{"formula": "ordered In0.75Al0.125Ga0.125P0.25Sb0.75", "sg": "Imm2", "xc": "DFT-PBEsol", "volume [Å³ per atom]": 30.8}
{"formula": "rock-salt magnesium oxide(110) surface", "case": "film thickness 6.0 Å", "xc": "DFT (r2SCAN)", "mean distance to the nearest neighbour [Å]": 1.992, "distance between the film's outermost nuclei [Å]": 4.364, "shortest distance between two atoms [Å]": 1.985}
{"formula": "NbMo3S8", "sg": "Pmm2", "case": "vanadium replacing Mo (site 1 of 3), on 1 of 6 sublattice sites", "xc": "DFT (LDA)", "remark": "doubtful", "density of states within about 0.4 eV of the Fermi level [states/eV per atom]": 0.356}
{"formula": "ordered W0.5Mo0.5S2", "sg": "P-6m2", "xc": "PBE+D3(BJ)", "shear modulus (Hill average) [GPa]": 47.64, "Young's modulus (Hill average) [GPa]": 114.6, "elastic constant C11 [GPa]": 243.0, "elastic constant C12 [GPa]": 54.39, "elastic constant C13 [GPa]": 10.92, "elastic constant C33 [GPa]": 66.29}